First-principles data

Calculations on an O atom (neighbours Ga at 1.84 Å (which has 4 O), In at 2.03 Å (4 O), In at 2.23 Å (4 O); 3.54 Å from the defect) at an O vacancy (charge 0; the missing O was bonded to 1 In and 2 Ga; nearest metals In at 1.6 Å, Ga at 1.7 Å, Ga at 2.4 Å, Ga at 3.2 Å and Ga at 3.7 Å) in a-In-Ga-O (cation ratio In:Ga = 1:2) with r2SCAN (remark: not checked against measurements; a learned potential made the glass; with the core hole its sign may differ) yield an O 1s BE shift (initial state only) vs. mean O BE of the defect-free film of 0.21 eV and a defect-induced initial-state shift in the O 1s binding energy of the same atom of -0.46 eV.

Calculations on the gas-phase dissociation NbF4(OiPr)⁻ → NbF4⁻ + OiPr with ωB97M-V//ωB97X-D3(BJ) (remark: not checked against measurements) yield an E_diss at 0 K of 3.87 eV.

With RPBE//rev-vdW-DF2, we obtain for the elementary step HCOOH* → CHOH* + O* on CO-covered Ir(111) with 7.8 preadsorbed CO per nm² (surface cell area 1.03 nm²) (remark: not checked against measurements; the layer rearranges into a higher form than its reference, and a lower one may exist) a Δ_rE for separately adsorbed species of 0.89 eV.

With PBEsol, we obtain for the band of the Si-O stretch of OH bonded to Si (mixed with the bend of OH bonded to Si; motion of the slab's own bonds; the higher in wavenumber of 2 such; 2 modes per cell) at the reacting site after the step O-H* + Si(nPr)(OMe)3 → O-Si(OMe)3* + C3H8 on amorphous SiO2 surface carrying 4.1 × 10¹⁴ OH/cm² (cell area 1.5 nm²) (remark: one small patch, and a learned potential made the glass; the product may have lower forms) a ⟨d⟩ of the stretching bonds of 1.615 Å.

With PBEsol on HSE06 geometries, we obtain for the (Al(Zr)–N(O)) defect complex in monoclinic ZrO2 (P21/c, monoclinic) (charge +3, spin 1/2, on the O site with 3 Zr at a mean 2.09 Å, about C1 symmetry, nucleus: Zr with 7 O at 2.07 to 2.31 Å, 3.23 Å from the atom with the most spin) (remark: the isotropic part is numerically unsure by about 3 MHz; the isotropic part lacks core polarization) a ⁹¹Zr isotropic hyperfine coupling constant of -21.9 MHz.

Calculations on chromium on a tungsten site at a coherent twin boundary (CTB) on (112) in W (Im-3m, cubic) with r2SCAN yield a chromium Bader net charge at the nearest site to the fault plane of 0.45 e, a d_NN(Cr), site closest to fault plane of 2.719 Å, a Bader charge of Cr far from the fault of 0.40 e, a shortest interatomic distance to Cr at a site far from the fault of 2.716 Å and a relaxation volume far from the fault of -3.8 Å3.

With r2SCAN, we obtain for P42/nmc-phase ZrO2 whose cation sites are 18.8% Pr and whose O sites are 4.69% vacant, the vacancies compensating the dopant (fully relaxed, single Zr26Pr6O61 SQS) (remark: the same calculation in r2SCAN+rVV10 missed its lab check; the tetragonal cell is distorted, and is tetragonal only on average; nearer to cubic than to tetragonal) a direction-averaged clamped-strain static permittivity of 32.9, a minimum principal value of the static relative permittivity tensor at fixed strain of 28.5, a middle principal static relative permittivity at fixed strain of 31.7 and a largest principal static relative permittivity ε^S of 38.5.

Calculations on an O atom (bonded to 3 Hf at 2.06 to 2.12 Å; 3.6 Å from the defect's centre; 2.0 Å into the amorphous HfO2 from the interface) at an O vacancy with added H (charge +1; at the interface) in a stack of non-crystalline HfO2 layer over a non-crystalline SiO2 underlayer with HSE06 (remark: one small model of the interface) yield an IAO atomic charge of oxygen in the electronic ground state of -0.78 e.

Calculations on solid Mn(C5H4tBu)2 (P21/c phase, molecular solid, 2 formula units in each primitive cell) with rev-vdW-DF2 yield a lowest optical phonon frequency at q = 0 of 31 cm⁻¹.

With HSE06, we obtain for Al(i) in rhombohedral Bi2Se3 (atoms exchanged with reservoirs of the pure elements) (remark: a lower state may be missing; not checked against measurements) an E_form (E_F at midgap) of -1.63 eV, a preferred defect charge q with the electron chemical potential at mid-gap of 3 e and a charge-state +3 formation energy (E_F at the VB maximum) of -2.89 eV.

With RPBE//r²SCAN+rVV10, we obtain for the reaction H2O(g) → O(surface) + H2(g) on clean Ag(111) surface after uptake of 3.5 O atoms/nm² (0.86 nm² surface cell) (remark: r2SCAN+rVV10 missed its lab check) a coverage-averaged reaction energy, 0 → this coverage of 2.33 eV.

Calculations on Zn-site Mg at the 30° S-core Shockley partial in ZnS (F-43m, cubic) (Burgers vector 1/6⟨112⟩, line along ⟨110⟩, glide plane (111), core structure: glide set, unreconstructed, one defect per 15.2 Å of line) with r2SCAN (remark: this method missed its lab check in Si) yield a defect–dislocation binding energy for q = 0, positive for attraction of 0.19 eV.